{"formula": "Li1 O6 Sr3 V1", "sg": "R-3c", "case": "ion: O, by: vacancy, directions: 3", "xc": "a learned potential (on structures that it relaxed and DFT didn't)", "MLIP migration energy for three-dimensional vacancy-mediated O diffusion [eV]": 0.73}